HSE run on monoclinic HfO2 (space group P21/c), Au on Hf's site, net spin 0 μB at charge -1 and 1 μB at charge -2 (remark: such barriers missed their lab check, and real ones can be far lower) finished: classical barrier to electron trapping by the defect in charge state -1, from configuration-coordinate curves = 0.18 eV, ΔE_b for e⁻ capture (Marcus), initial charge state -1 = 0.17 eV